An O atom (neighbours Ga at 1.87 Å (which has 4 O), Zn at 2.04 Å (3 O), Zn at 2.06 Å (4 O), In at 2.18 Å (6 O); 2.69 Å from the defect) at interstitial H (charge -1; as H on metal; nearest metals Zn at 1.6 Å, Zn at 2.0 Å, In at 2.7 Å, Ga at 2.8 Å and Zn at 3.1 Å) in a-InGaZnO4 obtained at a quenching rate of 270 K ps⁻¹ was studied in LAK on r2SCAN geometries (remark: such values missed their lab check; a learned potential made the glass; usually not the lowest form at this charge; includes a lasting rearrangement of the glass), where its ¹⁷O NMR quadrupolar coupling parameter C_Q equals 3.24 MHz and its asymmetry parameter of the nuclear quadrupole interaction equals 0.55.
An O atom (bonded to 1 In and 2 Ga; 3.93 Å from the defect) at interstitial H (charge +1; as a hydroxyl; nearest metals Zn at 2.4 Å, Zn at 2.5 Å, In at 2.6 Å, Ga at 2.6 Å and In at 2.7 Å) in amorphous In-Ga-Zn-O (In:Ga:Zn = 1:3:2) was studied in LAK on r2SCAN geometries (remark: such values missed their lab check; a learned potential made the glass), where its ¹⁷O NMR quadrupolar coupling parameter C_Q equals 6.09 MHz.
An O atom (bonded to 1 In, 1 Ga and 1 Zn; 3.82 Å from the defect) at interstitial H (charge -1; as a hydroxyl; nearest metals In at 2.6 Å, Zn at 2.6 Å, In at 2.6 Å, In at 2.6 Å and Zn at 2.7 Å) in amorphous In-Ga-Zn-O (In:Ga:Zn = 2:1:1) was studied in HSE06 on r2SCAN geometries (remark: such values missed their lab check; a learned potential made the glass; it may ionize in a larger cell; metals trap two of the electrons, and in HSE06 such forms are almost never as stable as charge +1), where its ¹⁷O NMR quadrupolar coupling parameter C_Q equals 5.73 MHz.
Within r2SCAN, an O atom (bonded to 1 In, 2 Ga and 1 Zn; 2.75 Å from the defect) at interstitial H (charge -1; as H on metal; nearest metals Ga at 1.6 Å, In at 2.7 Å, Zn at 2.8 Å, In at 3.1 Å and Ga at 3.5 Å) in amorphous In-Ga-Zn-O (In:Ga:Zn = 2:2:1) (remark: such values missed their lab check; a learned potential made the glass; usually not the lowest form at this charge; includes a lasting rearrangement of the glass; the sign means little, as η is near 1) is found to have a ¹⁷O NMR quadrupolar coupling parameter C_Q of -1.99 MHz and an asymmetry parameter of the nuclear quadrupole interaction of 0.97.
An O atom (bonded to 2 In and 2 Zn; to 2 In, 1 Ga and 1 Zn without the defect; 3.09 Å from the defect) at interstitial H (charge -1; as H on metal; nearest metals In at 1.8 Å, In at 2.5 Å, In at 2.9 Å, Zn at 3.3 Å and Zn at 3.5 Å) in amorphous In-Ga-Zn-O (In:Ga:Zn = 4:1:1) was studied in HSE06 on r2SCAN geometries (remark: such values missed their lab check; a learned potential made the glass; usually not the lowest form at this charge; includes a lasting rearrangement of the glass), where its ¹⁷O NMR quadrupolar coupling parameter C_Q equals -2.75 MHz.